Calculated properties

Crystal & System & Functional & Remark & Result \\
\hline
the aqueous equilibrium [SnCl(OH)3(H2O)2] ⇌ [SnCl(OH)4(H2O)]⁻ + H⁺ & - & PBE0-D3(BJ)/SMD//B3LYP-D4 with no outer waters and a literature proton hydration energy & the same calculation in ωB97M-V/SMD missed its lab check; the method's mean absolute error on like measurements is 4.1 log units & negative base-10 logarithm of the acid dissociation constant at 25 °C 6.2 \\
loss of one H⁺ and 2 H$_2$O from [Zn(C$_2$H$_7$NO)(H$_2$O)$_4$]²⁺ to give [Zn(C$_2$H$_7$NO)(OH)(H$_2$O)]⁺ in aqueous solution & ligand, in any protonation state: ethanolamine & r²SCAN-D4/SMD//B3LYP-D4 with 12 explicit outer waters & the same calculation in ωB97M-V/SMD missed its lab check; the method's mean absolute error on like measurements is 2.6 log units & negative base-10 logarithm of the acid dissociation constant at 25 °C 9.1 \\
the aqueous equilibrium [CrCl3(H2O)3] ⇌ [CrCl3(OH)(H2O)2]⁻ + H⁺ & - & PBE0-D3(BJ)/SMD//B3LYP-D4 with 12 explicit outer waters & the same calculation in ωB97M-V/SMD missed its lab check; the method's mean absolute error on like measurements is 2.2 log units & negative base-10 logarithm of the acid dissociation constant at 25 °C 6.7 \\
[Pd(C$_3$H$_4$N$_2$)(H$_2$O)$_3$]2+ = [Pd(C$_3$H$_4$N$_2$)(OH)(H$_2$O)$_2$]+ + H+ (aqueous) & ligand, in any protonation state: pyrazole & LC-ωPBE-D3(BJ)/SMD//B3LYP-D4 with no outer waters and a literature proton hydration energy & the same calculation in ωB97M-V/SMD missed its lab check; the method's mean absolute error on like measurements is 4.1 log units & negative base-10 logarithm of the acid dissociation constant at 25 °C 1.0 \\
the aqueous equilibrium [Sn(NH3)(H2O)5]²⁺ ⇌ [Sn(NH3)(OH)(H2O)3]⁺ + H2O + H⁺ & - & r²SCAN-D4/SMD//B3LYP-D4 with no outer waters and a literature proton hydration energy & the same calculation in ωB97M-V/SMD missed its lab check; the method's mean absolute error on like measurements is 4.0 log units & negative base-10 logarithm of the acid dissociation constant at 25 °C 0.9 \\
acid–base equilibrium [In(NH$_3$)(H$_2$O)$_5$]³⁺ ⇌ H⁺ + [In(NH$_3$)(OH)(H$_2$O)$_4$]²⁺ in aqueous medium & - & LC-ωPBE-D3(BJ)/SMD//B3LYP-D4 with no outer waters and a literature proton hydration energy & the same calculation in ωB97M-V/SMD missed its lab check; the method's mean absolute error on like measurements is 4.1 log units & negative base-10 logarithm of the acid dissociation constant at 25 °C 2.1 \\
the aqueous equilibrium [Mo(OH)4(H2O)2] ⇌ [Mo(OH)5(H2O)]⁻ + H⁺ & - & ωB97M-V/SMD//B3LYP-D4 with 12 explicit outer waters & this method missed its lab check; the method's mean absolute error on like measurements is 1.6 log units & negative base-10 logarithm of the acid dissociation constant at 25 °C 8.1; standard free energy of reaction (ΔG°_r, 25 °C) 46.1 kJ mol⁻¹ \\
[FeF(H$_2$O)$_5$]2+ = [FeF(OH)(H$_2$O)$_4$]+ + H+ (aqueous) & - & r²SCAN-D4/SMD//B3LYP-D4 with no outer waters and a literature proton hydration energy & the same calculation in ωB97M-V/SMD missed its lab check; the method's mean absolute error on like measurements is 4.0 log units & negative base-10 logarithm of the acid dissociation constant at 25 °C -3.7 \\
H⁺ release from aqueous [SnF(H$_2$O)$_3$]⁺ to form dissolved [SnF(OH)(H$_2$O)$_2$] & - & ωB97M-V/SMD//B3LYP-D4 with 12 explicit outer waters plus a DLPNO-CCSD(T) correction found without them & the same calculation in ωB97M-V/SMD missed its lab check; the method's mean absolute error on like measurements is 1.9 log units & negative base-10 logarithm of the acid dissociation constant at 25 °C 5.4 \\
[Ru(C$_3$H$_4$N$_2$)(H$_2$O)$_5$]2+ = [Ru(C$_3$H$_4$N$_2$)(OH)(H$_2$O)$_4$]+ + H+ (aqueous) & ligand, in any protonation state: imidazole & ωB97M-V/SMD//B3LYP-D4 with no outer waters and a literature proton hydration energy & this method missed its lab check; the method's mean absolute error on like measurements is 4.1 log units & negative base-10 logarithm of the acid dissociation constant at 25 °C 9.1; standard free energy of reaction (ΔG°_r, 25 °C) 51.7 kJ mol⁻¹ \\
the aqueous equilibrium [Sb(C2H4NO2)(OH)2(H2O)] ⇌ [Sb(C2H4NO2)(OH)3]⁻ + H⁺ & ligand, in any protonation state: glycinate & ωB97M-V/SMD//B3LYP-D4 with 12 explicit outer waters & this method missed its lab check; the method's mean absolute error on like measurements is 1.6 log units; a species may have a lower form & negative base-10 logarithm of the acid dissociation constant at 25 °C 7.9; standard free energy of reaction (ΔG°_r, 25 °C) 45.2 kJ mol⁻¹ \\
H⁺ release from aqueous [Al(C$_2$O$_4$)(H$_2$O)$_4$]⁺ to form dissolved [Al(C$_2$O$_4$)(OH)(H$_2$O)$_3$] & ligand, in any protonation state: oxalate & LC-ωPBE-D3(BJ)/SMD//B3LYP-D4 with no outer waters and a literature proton hydration energy & the same calculation in ωB97M-V/SMD missed its lab check; the method's mean absolute error on like measurements is 4.1 log units & negative base-10 logarithm of the acid dissociation constant at 25 °C 1.8 \\
addition of H$_2$O to [VO$_2$Cl$_2$]⁻ with loss of H⁺ to form [VO$_2$Cl$_2$(OH)]²⁻ in aqueous media & - & LC-ωPBE-D3(BJ)/SMD//B3LYP-D4 with no outer waters and a literature proton hydration energy & the same calculation in ωB97M-V/SMD missed its lab check; the method's mean absolute error on like measurements is 4.1 log units & negative base-10 logarithm of the acid dissociation constant at 25 °C 14.4 \\
H⁺ dissociation from aqueous [SbCl(OH)$_5$]⁻ to form [SbOCl(OH)$_4$]²⁻ & - & PBE0-D3(BJ)/SMD//B3LYP-D4 with 12 explicit outer waters & the same calculation in ωB97M-V/SMD missed its lab check; the method's mean absolute error on like measurements is 2.2 log units & negative base-10 logarithm of the acid dissociation constant at 25 °C 11.0 \\
the aqueous equilibrium [Bi(OH)2(H2O)4]⁺ ⇌ [Bi(OH)3(H2O)] + 2 H2O + H⁺ & - & r²SCAN-D4/SMD//B3LYP-D4 with 12 explicit outer waters & the same calculation in ωB97M-V/SMD missed its lab check; the method's mean absolute error on like measurements is 2.6 log units & negative base-10 logarithm of the acid dissociation constant at 25 °C 4.9 \\
[Ru(HO$_2$)(H$_2$O)$_5$]2+ = [Ru(HO$_2$)(OH)(H$_2$O)$_4$]+ + H+ (aqueous) & ligand, in any protonation state: peroxide & LC-ωPBE-D3(BJ)/SMD//B3LYP-D4 with no outer waters and a literature proton hydration energy & the same calculation in ωB97M-V/SMD missed its lab check; the method's mean absolute error on like measurements is 4.1 log units & negative base-10 logarithm of the acid dissociation constant at 25 °C 2.4 \\